monoclinic CdMgO₈Si₂Zn₂ [C2] by DFT (PBEsol) → CBM effective mass 0.34 m0
rhombohedral Bi₂MnSe₂Te₂ [R-3m] by PBE+D3(BJ) → CBM effective mass 0.87 m0
SnGeSi6O16 [C2] by BLYP → CBM effective mass 0.88 m0
Hf2ZrTiS8 [C2/m], sheet, 2 layers by DFT-LDA → CBM effective mass 0.47 m0
cubic HgIn₄MgS₈ [F-43m] by DFT (PBEsol) → CBM effective mass 0.10 m0
orthorhombic Br₅ClCsPdRb [Imm2] by r2SCAN meta-GGA (remark: doubtful) → CBM effective mass 0.59 m0
monoclinic Ge₆S₃Se₅Sn₂ [Pm] by rSCAN → CBM effective mass 0.28 m0
tetragonal Mg₂P₄SiSn [I-4] by GLLB-SC → CBM effective mass 0.51 m0
rhombohedral AlInO₃ [R32] by DFT (PBEsol) → CBM effective mass 0.26 m0
orthorhombic C₁₀GeSi₈Sn [C222] by PW91 → CBM effective mass 0.32 m0
trigonal AlGaInP₃ [P3m1] by r2SCAN meta-GGA → CBM effective mass 0.14 m0
cubic AgCl₆CsInRb [F-43m] by PBE+D3 → CBM effective mass 0.27 m0